Simulation summary

At the LDA level, hexagonal SrIn5 (P6/mmm) shows a calculated band gap of 0.00 eV.
According to PET-OMAD-S+D3(BJ) (machine-learned potential), rhombohedral InGa4P3Sb2 (R3m) (biaxial ε_∥ = -1.5%, (0001) plane) has a strain energy per atom of 4.542 meV per atom and an average of the two in-plane principal stresses (tension taken as positive) of -2.098 GPa.
At the GGA-PBEsol level, tetragonal CuZn2AlS4 (I-42m) (remark: without LO-TO splitting) shows a top zone-centre optical mode of 430 cm-1.
According to r²SCAN+D3(BJ)-ATM, orthorhombic MgSb2 (Pna21) has an average high-frequency dielectric constant of 9.004 and a direction-averaged n(0) of 3.001.